[r2SCAN molecular dynamics] amorphous HfO2 surface with 6.7 nm⁻² OH, modified by OH→Cl replacement at 3.3 nm⁻², recoil ejection of Hf from the surface, kick along the outward normal to the Hf atom, which has 5 Hf-O and 2 Hf-Cl bonds to the surface and lies 3.39 Å below the highest atom, 1.19 nm² cell at 0 K, one trajectory after a recoil of 15.57 eV, the departing fragment being the kicked atoms with any ligands that hung on them, less any that have broken away (remark: may be off, as the trajectory didn't conserve energy well; a learned potential made the glass): departing fragment's kinetic energy normal to the surface at 13.3 fs = 13.13 eV, departing fragment's kinetic energy normal to the surface at 28.3 fs = 8.90 eV, departing fragment's kinetic energy normal to the surface at 44.8 fs = 5.79 eV, departing fragment's kinetic energy normal to the surface at 67.3 fs = 3.70 eV, departing fragment's kinetic energy normal to the surface at 95.8 fs = 2.48 eV, departing fragment's kinetic energy normal to the surface at 128.5 fs = 1.89 eV